Computed values

* amorphous InGaZnO4 quenched at 270 K/ps, Zn atom (neighbours O at 1.79, 1.84 and 2.07 Å; nearest metal In at 2.94 Å; 2.11 Å from the defect) at an O vacancy (charge +2; the missing O was bonded to 1 In, 1 Ga and 1 Zn; nearest metals Zn at 2.1 Å, In at 2.5 Å, Ga at 3.0 Å, Ga at 3.1 Å and Ga at 3.5 Å): HSE06 ΔSCF on r2SCAN geometries (remark: not checked against measurements; a learned potential made the glass; without the cell's charged background, about 0.2 eV higher per unit of positive charge) Zn 2p core-level shift (CLS) from the mean Zn binding energy in the pristine film 0.93 eV